First-principles data

When Na3As-type Na3Sb is calculated with r2SCAN+D3, the calculated band-gap energy is 1.1 eV. Experimentally, Na3Sb (P63/mmc) has a band gap of 1.1 eV (α). When orthorhombic V2O5 (Pmmn) (geometry optimized at the r²SCAN+rVV10 level) is calculated with CAM-B3LYP, the calculated band-gap energy is 6.4 eV. Measurements on it find a band gap of 2.1 eV. We ran r2SCAN0 on alpha-Mg3Sb2 (geometry optimized at the r²SCAN+rVV10 level) and found that its calculated band-gap energy is 1.5 eV. When Mg3Sb2 (P-3m1) is measured, the band gap is 0.82 eV (α, 298 K). We ran G₀W₀@HSE06 on chalcopyrite CuFeS2 (structure relaxed at the r²SCAN level) and found that its calculated band-gap energy is 1.2 eV. In the lab, it shows a band gap of 0.53 eV (chalcopyrite).